DFT results

formula  symmetry  case  functional  remark  result
Ta2Ti3Ir  R-3m  -  revTPSS  -  density of states N(E) averaged over approximately EF ± 0.2 eV 0.897 states/eV per atom
RuCu3Al4  P4/mmm  -  vdW-DF-cx  -  density of states N(E) averaged over approximately EF ± 0.2 eV 0.258 states/eV per atom
MgNiP  I4/mmm  -  PBEsol  -  density of states N(E) averaged over approximately EF ± 0.2 eV 0.277 states/eV per atom; Voigt–Reuss–Hill shear modulus 58.11 GPa; aggregate Young's modulus Y (VRH) 149.1 GPa; elastic tensor component C11 191.2 GPa; elastic tensor component C12 76.49 GPa; elastic tensor component C13 71.88 GPa
Nb3V2Cr  Cmmm  +1.2% biaxial strain in the (001) plane  vdW-DF3-opt2  -  density of states N(E) averaged over approximately EF ± 0.2 eV 1.464 states/eV per atom
In2SbS  P4/mmm  -  WC  -  density of states N(E) averaged over approximately EF ± 0.2 eV 0.338 states/eV per atom
Au3Zn  Cmmm  using the Au3Ag cell parameters  PBEsol  -  density of states N(E) averaged over approximately EF ± 0.2 eV 0.280 states/eV per atom; ħω_p (directional average) 7.439 eV; ⟨ρλ⟩ (orientational average) 9.849 10⁻¹⁶ Ω m²
BaIn2Ga2  I4/mmm  +2.4% biaxial strain in the (110) plane  PBEsol  -  density of states N(E) averaged over approximately EF ± 0.2 eV 0.290 states/eV per atom; strain-induced change in total energy 8.290 meV atom⁻¹; avg. in-plane stress (+ = tension) 2.067 GPa
Mg2Cu3Zn3  Amm2  -  r²SCAN  -  density of states N(E) averaged over approximately EF ± 0.2 eV 0.206 states/eV per atom
SrMgAgSn2  I-4m2  -  r²SCAN  -  density of states N(E) averaged over approximately EF ± 0.2 eV 0.214 states/eV per atom; ħω_p (directional average) 4.146 eV; intraband plasma energy for polarisation parallel to the basal plane 4.452 eV; bare c-axis plasma frequency ωp,c 3.454 eV; ⟨ρλ⟩ (orientational average) 26.05 10⁻¹⁶ Ω m²; resistivity–mean free path product in the basal plane 23.21 10⁻¹⁶ Ω m²
La2Co2AlSi  P4mm  -  LDA (VWN)  -  density of states N(E) averaged over approximately EF ± 0.2 eV 0.714 states/eV per atom
VW7  P4/mmm  -  LDA  -  density of states N(E) averaged over approximately EF ± 0.2 eV 0.397 states/eV per atom
HfMoPtS6  P3m1  -  rVV10  -  density of states N(E) averaged over approximately EF ± 0.2 eV 0.206 states/eV per atom; Voigt–Reuss–Hill shear modulus 30.28 GPa; aggregate Young's modulus Y (VRH) 74.75 GPa; elastic tensor component C11 151.7 GPa; elastic tensor component C12 36.85 GPa; elastic tensor component C13 18.51 GPa
ScAuZn2  I4/mmm  on the lattice of ScIrZn2  HSE06  -  density of states N(E) averaged over approximately EF ± 0.2 eV 0.303 states/eV per atom; mean Fermi speed 6.399 10⁵ m/s
IrS2  P4_2/mnm  -  rev-vdW-DF2  -  density of states N(E) averaged over approximately EF ± 0.2 eV 0.933 states/eV per atom
BaLaTe2  R-3m  (0001)-plane biaxial strain: +2%, cell clamped out of plane  PBEsol  -  density of states N(E) averaged over approximately EF ± 0.2 eV 0.536 states/eV per atom; mean Fermi speed 4.990 10⁵ m/s; strain-induced change in total energy 8.517 meV atom⁻¹; avg. in-plane stress (+ = tension) 1.780 GPa
BaAl3Si  I4mm  using the BaGa3Si cell parameters  SCAN  -  density of states N(E) averaged over approximately EF ± 0.2 eV 0.248 states/eV per atom
Sc4In2N  I4/mmm  -  LDA  -  density of states N(E) averaged over approximately EF ± 0.2 eV 0.740 states/eV per atom
IrRh2Pt  I-4m2  -  MS0  -  density of states N(E) averaged over approximately EF ± 0.2 eV 1.146 states/eV per atom; mean Fermi speed 4.542 10⁵ m/s
CaLaZnIn  F-43m  -  PBEsol  -  density of states N(E) averaged over approximately EF ± 0.2 eV 0.538 states/eV per atom; mean Fermi speed 4.233 10⁵ m/s; Voigt–Reuss–Hill shear modulus 27.56 GPa; aggregate Young's modulus Y (VRH) 69.13 GPa; elastic tensor component C11 70.51 GPa; elastic tensor component C12 35.06 GPa
MoPt2  Immm  -  OFR2  -  density of states N(E) averaged over approximately EF ± 0.2 eV 0.621 states/eV per atom; mean Fermi speed 5.249 10⁵ m/s
BiCu2Sn4  R-3m  -  PBEsol  doubtful  density of states N(E) averaged over approximately EF ± 0.2 eV 0.439 states/eV per atom
LaCu2Al3  P6/mmm  -  PBEsol  -  density of states N(E) averaged over approximately EF ± 0.2 eV 0.313 states/eV per atom; Voigt–Reuss–Hill shear modulus 59.97 GPa; aggregate Young's modulus Y (VRH) 149.7 GPa; elastic tensor component C11 160.3 GPa; elastic tensor component C12 62.35 GPa; elastic tensor component C13 66.56 GPa
NbMoAl  Imma  -  r2SCAN+rVV10  -  density of states N(E) averaged over approximately EF ± 0.2 eV 0.670 states/eV per atom
MnRuCoAl  F-43m  -  LDA  -  density of states N(E) averaged over approximately EF ± 0.2 eV 0.919 states/eV per atom; mean Fermi speed 1.270 10⁵ m/s; spin polarization around the Fermi energy 94.98 %; largest atomic spin magnetic moment 2.532 μ_B
LaTaAs2  R-3m  using the LaHfAs2 cell parameters  rMS-RPBEl  -  density of states N(E) averaged over approximately EF ± 0.2 eV 0.411 states/eV per atom; mean Fermi speed 3.982 10⁵ m/s
Ti2V3C4  C2/m  pressure: 8 GPa  PBEsol  -  density of states N(E) averaged over approximately EF ± 0.2 eV 0.402 states/eV per atom
SrCuSn  P4/nmm  -  PBEsol  -  density of states N(E) averaged over approximately EF ± 0.2 eV 0.524 states/eV per atom; Voigt–Reuss–Hill shear modulus 24.76 GPa; aggregate Young's modulus Y (VRH) 63.21 GPa; elastic tensor component C11 98.35 GPa; elastic tensor component C12 24.95 GPa; elastic tensor component C13 27.52 GPa
CsCdBi  P4/nmm  +5.4% shear strain between [100] and [001]  PBEsol  -  density of states N(E) averaged over approximately EF ± 0.2 eV 0.125 states/eV per atom; strain-induced change in total energy 1.648 meV atom⁻¹; shear stress 0.281 GPa
Ta3NbAsN3  Cm  -  r²SCAN  -  density of states N(E) averaged over approximately EF ± 0.2 eV 0.057 states/eV per atom
NiP  Cmcm  on the lattice of MoP  PBEsol  -  density of states N(E) averaged over approximately EF ± 0.2 eV 0.563 states/eV per atom; mean Fermi speed 4.707 10⁵ m/s
TaRhRu2  I-4m2  -  r²SCAN  -  density of states N(E) averaged over approximately EF ± 0.2 eV 0.852 states/eV per atom; mean Fermi speed 4.336 10⁵ m/s; ħω_p (directional average) 5.930 eV; intraband plasma energy for polarisation parallel to the basal plane 6.060 eV; bare c-axis plasma frequency ωp,c 5.662 eV; ⟨ρλ⟩ (orientational average) 7.018 10⁻¹⁶ Ω m²
ScZrTi2P2  I4mm  -  r2SCAN+rVV10  -  density of states N(E) averaged over approximately EF ± 0.2 eV 0.681 states/eV per atom